Task: estimate the revTPSS result for K2CdSiTe4 (space group I-42m).
Answer: electron band mass 0.37 m₀

Task: estimate the r²SCAN+rVV10+SOC result for Pt2RuO6 (space group P-31m).
Answer: calculated bandgap 0.00 eV

Task: estimate the HISS+SOC result for the (110) face of CsBr2 (space group I4/mmm) (slab thickness = 10.3 Å).
Answer: conduction band minimum below the vacuum level 2.99 eV

Q: What does HSE12 give for a (001) thin film of CoTi (around 8 Å in thickness)?
A: The density of states N(E) averaged over approximately EF ± 0.2 eV is 0.294 states/eV per atom.

Q: What does r²SCAN+SOC give for NiAs-type ScTe?
A: The density of states N(E) averaged over approximately EF ± 0.2 eV is 0.714 states/eV per atom and the average vF is 3.608 10⁵ m/s.

Task: estimate the DFT (PBEsol) result for a (100) film of Sc4SiPS2 (about 10 Å thick, with Al for the outermost Sc).
Answer: nearest-neighbor distance averaged over all atoms 2.490 Å, vertical height h between the lowest and highest atoms 8.583 Å and separation between a replacement atom and the closest atom in the rest of the thin film 2.382 Å

Q: What does DFT (PBEsol) give for substitutional nickel on the rhodium site in AlCuRhSc (space group F-43m) (substituted fraction x = 1/8)?
A: The density of states N(E) averaged over approximately EF ± 0.4 eV is 0.542 states/eV per atom.

Task: estimate the HSE06 hybrid DFT result for the (100) face of TlSe-type GaInTe2 (slab thickness = 4.1 Å).
Answer: E_vac − E_VBM 5.43 eV

Q: What does HSE06 hybrid DFT give for the (11-20) surface of CsRb4I5 (space group R-3m) (7.8 Å film)?
A: The conduction band minimum below the vacuum level is 1.59 eV.

Q: What does M06-SX give for substitutional fluorine on the nitrogen site (site 1 of 2) in Ti4CN3 (space group Cmmm) (F doping level: 16.7%)?
A: The density of states N(E) averaged over approximately EF ± 0.4 eV is 0.206 states/eV per atom.

Q: What does r2SCAN meta-GGA give for Pt6ZnMg3Si2 (space group R3m) (remark: doubtful: the cell and its end members may not have kept one structure)?
A: The mixing enthalpy with respect to R-3m Mg2Pt3Si and R-3m Zn2Pt3Si is -7.054 meV/atom.

Task: estimate the HSE06 hybrid DFT result for the neutral selenium vacancy (site 1 of 3) in Zn6SSe5 (space group Pmm2) (periodic cell with 24 atoms).
Answer: calculated maximum bandgap in the neighbourhood of the Fermi energy 2.066 eV and calculated HOMO-LUMO energy gap ΔEHL 2.066 eV